{"compound": "additional rhodium atom in the amorphous MgAl2O4 matrix", "system": "charge +2, mean over cells' lowest sites", "method": "r²SCAN", "remark": "a learned potential made the glass", "QB(Rh) [e]": 0.91, "net spin magnetization [μB]": 1}
{"compound": "W2N (ditungsten nitride)", "space_group": "I4_1/amd", "system": "Rh(i) diffusion", "method": "r²SCAN", "Bader atomic charge of rhodium in the transition-state configuration [e]": -0.74, "Rh magnetic moment at the saddle point [μB]": 0, "V_rel (saddle point) [Å³]": 23.9, "shortest Rh–W separation in the transition-state geometry [angstrom]": 2.19, "shortest Rh–N separation in the transition-state geometry [angstrom]": 2.64}